Computed values

Within r2SCAN+rVV10 shifted to the HSE06 gap, MgCdTe2 [Pmc21] is found to have a computed onset above band gap of 0.05 eV, an onset of direct absorption at 10 per μm of 3.42 eV, a direct absorption at 589 nm of 0.00 per μm and an efficiency of an ideal solar cell 0.5 μm thick by direct absorption of 12.9 %.